With HSE06, we obtain for defect complex of an oxygen vacancy and an added hydrogen atom near the a-SiO2/a-InGaZnO4 heterointerface (model 2) (in the amorphous SiO2, 5.7 Å away from interface 2) (remark: one site in one model; the passivant doesn't stay bonded at the defect; its depth differs with its charge; not checked against measurements) a binding energy versus interstitial H 5.0 Å into amorphous SiO2, positive if bound, p-type limit with EF at the a-InGaZnO4 VBM of 0.35 eV.